With DFT-LDA, we obtain for Li5BiO5 (space group C2/m) a hole eff. mass (directional harmonic avg.) of 1.217 m₀. With rev-vdW-DF2, we obtain for C2ClNO (space group P-1) (at 0.5 GPa) (remark: doubtful) a hole eff. mass (directional harmonic avg.) of 4.001 m₀. With r2SCAN meta-GGA, we obtain for GaBN2 (space group P3m1) a hole eff. mass (directional harmonic avg.) of 0.669 m₀. Calculations on ScAg3As2O8 (space group C2/m) (+2.4% biaxial strain in the (100) plane) with HSE06 hybrid DFT (remark: doubtful) yield a hole eff. mass (directional harmonic avg.) of 2.469 m₀. With AM05, we obtain for TlAlW2O8 (space group P-3m1) (remark: doubtful) a hole eff. mass (directional harmonic avg.) of 2.224 m₀. With DFT (PBEsol), we obtain for Sr4BaO5 (space group I4/m) (remark: doubtful) a hole eff. mass (directional harmonic avg.) of 0.870 m₀. Calculations on Na2TlPS4 (space group I-42m) with optPBE-vdW (remark: doubtful) yield a hole eff. mass (directional harmonic avg.) of 0.814 m₀. Calculations on Rb2CaF2I2 (space group I4/mmm) with PBEsol+D3 yield a hole eff. mass (directional harmonic avg.) of 0.886 m₀, a Hill shear modulus of 15.55 GPa, a VRH Young's modulus of 38.54 GPa, a C11 of 52.06 GPa and a C12 of 28.69 GPa.